* Ca5Bi2O2 (calcium bismuth oxide) (#123): HSE06 hybrid DFT V/N 24.2 Å^3/atom